Computed values

crystal  space group  system  functional  result
PdIrSr2O6  P-1, #2  neutral interstitial lithium atom (Li_{i}), periodic cell with 30 atoms  hybrid DFT (HSE06)  D(E) averaged from about 0.4 eV below to about 0.4 eV above EF 0.081 states/eV per atom; spin polarization near EF -99.92 %; total magnetic moment per cell 8 μ_B; largest on-site spin moment 1.314 μ_B
NbVNi6  P-6m2  -  hybrid DFT (HSE06)  D(E) averaged from about 0.4 eV below to about 0.4 eV above EF 0.367 states/eV per atom; Hill shear modulus 104.2 GPa; E_VRH 272.0 GPa; frequency of the highest optical mode at Γ in the computed cell 299.9 cm⁻¹; enthalpy of mixing ΔH_mix from the P63/mmc end members VNi3 and NbNi3 7.738 meV/atom; Poisson's ratio from the Hill-averaged bulk and shear moduli 0.305
CuRh2Zr  P4/mmm, #123  neutral interstitial carbon atom (C_{i}), periodic cell with 32 atoms  r2SCAN+SOC  D(E) averaged from about 0.4 eV below to about 0.4 eV above EF 0.377 states/eV per atom
Fe2SrNAs  Cmcm, #63  nickel substitutional on arsenic (Ni_{As}), sublattice concentration 1/6  r2SCAN+rVV10  D(E) averaged from about 0.4 eV below to about 0.4 eV above EF 0.558 states/eV per atom; spin polarization near EF -24.23 %; total magnetic moment per cell 38.97 μ_B; largest on-site spin moment 2.973 μ_B